Calculated properties

According to GGA-PBEsol, the point defect Ag_Rh in RhPtGe₂ (rhodium platinum germanide) [Pmn2₁] (site fraction 1/8) has a density of states N(E) averaged over approximately EF ± 0.4 eV of 0.266 states/eV per atom. According to r²SCAN, the (110) face of Rh-Co-Ga compound RhCo₄Ga₅ [P4/mmm] (6.1 Å thick) (remark: doubtful: the cell isn't fully relaxed) has a density of states N(E) averaged over approximately EF ± 0.2 eV of 0.561 states/eV per atom, a spin polarisation near the Fermi level of -15.78 % and a highest spin magnetic moment among all atomic sites of 1.269 μ_B. At the PET-MAD-S 1.6 (machine-learned potential) level, the point defect Ge_Pt in L12 Pt₃Al (site fraction 1/24) shows a ΔE_sub of 0.2 eV. At the PET-OMat-S (machine-learned potential) level, AuAs₂OF₁₁ [P1] (pair in the middle configuration) (remark: doubtful: it includes the strain energy of another functional's geometry) shows a pair interaction energy (negative = attractive) of -0.106 eV. At the HISS level, the (101) face of Y-Sc-Cu compound Y₂ScCu₃ [P4/mmm] (12.7 Å thick) (remark: doubtful: it includes the strain energy of another functional's geometry) shows a surface energy γ of 1.5 J/m². At the r²SCAN level, the neutral point defect Va_V in a sheet of TiV₂Se₆ (titanium vanadium selenide) (27-atom simulation cell, with respect to the elemental phases) shows an E_f of 4.6 eV. According to rev-vdW-DF2, the point defect W_Mo (site 1 of 2) in ZrTaMo₂S₈ (zirconium tantalum molybdenum sulfide) [Pmm2] (site fraction 1/4) has a density of states N(E) averaged over approximately EF ± 0.4 eV of 0.520 states/eV per atom. According to r²SCAN, the (110) face of Pd-Ag-Al compound Pd₂Ag₂Al [I4/mmm] (8.2 Å thick) has a surface energy γ of 1.3 J/m². At the HSE level, C substituting for P in Rb2Mg3GeP4 [C222] (1 in 16) shows a ΔE_sub of 3.7 eV. At the HISS level, a neutral Cu-on-Co antisite in CoAgCu [C2/m] (36-atom cell) shows a density of states N(E) averaged over approximately EF ± 0.4 eV of 0.212 states/eV per atom, a spin polarisation near the Fermi level of -11.64 %, a net spin magnetization integrated over the cell of 21.43 μ_B and a highest spin magnetic moment among all atomic sites of 2.001 μ_B. At the DFT-LDA level, the (010) surface of Ba2Bi2O2Te3 [C2/m] (8.7 Å film) shows an ionisation energy of 4.4 eV. At the r²SCAN level, the (001) face of Pd₆Au₃In₂Sb (palladium gold indium antimonide) [Immm] (19.3 Å thick) shows a vacuum work function of 4.8 eV. At the optB88-vdW level, the point defect Mn_Fe in Ba-Fe-Al compound BaFe₂Al₉ [P6/mmm] (x_Mn = 25%) shows a density of states N(E) averaged over approximately EF ± 0.4 eV of 0.590 states/eV per atom, a spin polarisation near the Fermi level of -12.27 %, a net spin magnetization integrated over the cell of 1.644 μ_B and a highest spin magnetic moment among all atomic sites of 1.015 μ_B. According to GGA-PBEsol, Rb₂NiF₅ (rubidium nickel fluoride) [P4/mmm] (remark: doubtful: the k-mesh, or the interpolation on it, may be too coarse) has a spin polarisation near the Fermi level of 8.02 % and a highest spin magnetic moment among all atomic sites of 0.073 μ_B. At the optB88-vdW level, the (110) face of W-Pd-Cu compound WPd₅Cu₄ [P4/mmm] (5.9 Å thick) (remark: doubtful) shows a density of states N(E) averaged over approximately EF ± 0.2 eV of 0.631 states/eV per atom. According to GGA-PBEsol, Ga₅PAs₄ [Imm2] (remark: doubtful) has a low-frequency dielectric constant of 16.